low-density a-InGaZnO4 (ρ = 4.75 g/cm³), Ga atom (neighbours O at 1.95, 1.99 and 2.02 Å; H at 1.56 and 1.85 Å; nearest metal Ga at 2.94 Å; 1.56 Å from the defect) at an O vacancy holding two H (charge 0; as two H on metals; the missing O was bonded to 1 Ga and 2 Zn; nearest metals Ga at 1.8 Å, Zn at 2.0 Å, Zn at 2.8 Å, In at 2.9 Å and Ga at 3.7 Å) by HSE06 ΔSCF on r²SCAN geometries (remark: not checked against measurements; a learned potential made the glass) -> Ga 2p binding energy relative to the average for gallium in the defect-free film -0.01 eV